Calculations on CuFe2IO6 (R3) with MVS yield a magnetic moment of 0.0 μ_B/atom.